HSE06-D3//r²SCAN+rVV10 predicts that benzaldehyde adsorbed on amorphous HfO2 with 6.7 OH per nm² (adsorbed without dissociation, 0.84/nm²) (remark: not checked against measurements; one small patch, and a learned potential made the glass) has an adsorption energy (negative if bound) of -1.47 eV.
r²SCAN+rVV10 predicts that benzene adsorbed on TiN(111), with a full layer of O in the places of the next N (adsorbed without dissociation, 1.08/nm²) (remark: an idealized termination) has a shortest nonbonded distance from C of the adsorbed species to Ti of the substrate surface of 3.77 Å.
ωB97M-V//ωB97X-D3(BJ) predicts that dissociative electron attachment to gas-phase BF(OH)2 yielding B(OH)2⁻ + F (remark: not checked against measurements) has a thermochemical onset at 0 K of 6.70 eV.
DFT (r2SCAN) gives w-GaN:Y with Y at 8.33% of cation sites ((0001) film, ε_xx = ε_yy = +2%, single SQS cell (Ga44Y4N48), single ferroelectric domain) (remark: not checked against measurements) an elastic constant C11 of 290 GPa, an elastic constant C12 of 107 GPa, an elastic constant C13 of 95 GPa, an elastic constant C33 of 300 GPa and an elastic constant C44 of 92 GPa.
r²SCAN+rVV10 gives the reaction [C4H7O]* + HfCl4 → Cl* + [C4H7O]HfCl3* at a full inhibitor layer of butanal (bound by butanal → C4H7O* + ½ H2; 5.9 per nm²) on bare Mo(110) (1.54 nm² cell) (remark: not checked against measurements) a reaction energy to the adsorbed products, relative to the separated reactants of 0.21 eV.
r²SCAN+rVV10 gives the reaction O-H* + RuO4 → O-RuO3(OH)* at a full inhibitor layer of acetic acid (bound by AcOH + OH* → C2H3O2* + H2O; 3.4 per nm²) on amorphous SiO2 with 4.1 OH per 100 Å² of surface (surface cell area 1.45 nm²) (remark: one patch of a glass that a learned potential made; the slab has a lower form) a reacting H-O distance at the transition state (shorter of two) of 1.08 Å, a reacting H-O distance at the transition state (longer of two) of 1.37 Å and a d_TS(Ru–O), reacting atoms of 2.39 Å.
r²SCAN+rVV10 gives a C atom (in C6H16HfN2; bonded to 3 H and C; one of 2 alike) of the adsorbed product of the step O-H* + O-Hf(NEtMe)3* → (O)2Hf(NEtMe)2* + HNEtMe (earlier: Hf(NEtMe)4 binds at O-H and loses NEtMe as HNEtMe) on OH/H-terminated Si(100)-(2×1) (one of each per dimer, all OH on the same side of the dimer row) (coverage = 0.85/nm2) (remark: the product may have lower forms) a C–H bond length of 1.09 Å, a d(C–C) of 1.53 Å and a vertical offset Δz from the highest non-H atom of the pre-adsorption surface of 2.6 Å.
r²SCAN+rVV10 gives Sc-doped polar orthorhombic Hf0.5Zr0.5O2 (Pca2₁) with Sc on 6.25% of cation sites and charge-compensating vacancies on 1.56% of O sites ((001) film, 0% biaxial strain, one Hf15Zr15Sc2O63 SQS) a volume per cation site of 33.51 Å³, a mean polar shift of the anions from ideal fluorite positions of 0.272 Å and a mean in-plane stress (tensile positive) of 0.0 GPa.
transition-state theory on optB88-vdW//r²SCAN+rVV10 (no better than guessing on published processes) gives the initial uptake of tetraisopropoxohafnium after the inhibitor aniline (100 Pa; a full layer wherever it stays) on bare W(110) versus amorphous Si3N4 with 4.3 NH2 and 4.3 NH per nm² (precursor at 10 Pa) (remark: r2SCAN+rVV10 missed its lab check on sticking probabilities; first steps on ideal surfaces, not a film's selectivity; one patch of a glass that a learned potential made; the slab has a lower form; this approach missed its lab check on selectivity; uptake on W(110) may be too high) a lg of the substrate-to-substrate uptake rate ratio, W(110) divided by Si3N4, T = 150 °C of 0.0, a lg of the substrate-to-substrate uptake rate ratio, W(110) divided by Si3N4, T = 250 °C of 0.0 and a lg of the substrate-to-substrate uptake rate ratio, W(110) divided by Si3N4, T = 350 °C of 0.2.
r²SCAN+rVV10//rev-vdW-DF2 predicts that Ni2Si (space group Pnma, orthorhombic) has an E_f of -0.54 eV atom⁻¹. As measured, it has a formation enthalpy of -132 kJ/mol (anti-PbCl2 type, low-temperature form, 298 K).
HISS + transition-state theory with a kT/h prefactor gives a •N=Si2 center near the interface of Si3N4 on Si(001) (1.6 Å into the amorphous Si3N4 from interface 1, total charge +1, reaction: N-H + H in a bond of the channel → bare N + H2) (remark: one path at one site in one model; not checked against measurements) a log10(k_f/s⁻¹) with zero-point energy correction at 125 °C of -20.2 and a log10(k_f/s⁻¹) with zero-point energy correction at 400 °C of -6.4.
PBE0-D3(BJ)//ωB97X-D3(BJ) predicts that gaseous TiH3(SH) (name: trihydrido(sulfanyl)titanium) (remark: not checked against measurements) has a vertical ionisation energy (VIE) of 10.40 eV, an adiabatic ionization energy (AIE) including structural rearrangement of the cation of 7.44 eV, a vertical EA of 1.46 eV, an adiabatic electron affinity (AEA) of 1.93 eV and a vertical detachment energy of the anion of 2.16 eV.
harmonic transition-state theory on RPBE//rev-vdW-DF2 predicts that MoO2I2* → MoOI2* + O* on the Si-terminated Mo3Si(110) surface (remark: it probably has a faster way to split) has a log₁₀ of the forward rate constant k_f (s⁻¹) at 200 °C of 6.2, a log₁₀ of the forward rate constant k_f (s⁻¹) at 300 °C of 7.4, a log₁₀ of the forward rate constant k_f (s⁻¹) at 400 °C of 8.3, a common logarithm of the rate constant of the back reaction in s⁻¹ per site, at 300 °C and unit coverages of 6.6 and a base-10 logarithm of the reactive sticking coefficient at 300 °C of 0.0.
ωB97X-D3(BJ) gives gaseous ZrCl4(NH3)⁻ (doublet, anion of: amminetetrachlorozirconium) a shortest Zr–Cl bond length (central atom to ligand) of 2.457 Å, a max. central atom-ligand distance d(Zr-Cl) of 2.476 Å, a Zr–N distance of 2.426 Å, a minimum Cl-Zr-Cl angle of 96 °, a largest chlorine–zirconium–chlorine bond angle of 135 ° and a minimum Cl-Zr-N angle of 78 °.
r²SCAN with semicore states gives an O atom (bonded to 1 Ga and 2 Zn at 1.83 to 1.91 Å) in low-density non-crystalline InGaZnO4 (mass density 5.53 g/cm³) (defect-free, melt-quenched sample 3) (remark: such values missed their lab check; a learned potential made the glass) a ¹⁷O C_Q of 4.63 MHz.
ωB97M-V//ωB97X-D3(BJ) predicts that the gas-phase dissociation Al(O)Me⁺ → AlMe⁺ + O (remark: not checked against measurements) has a dissociation energy (T = 0 K) of 3.71 eV.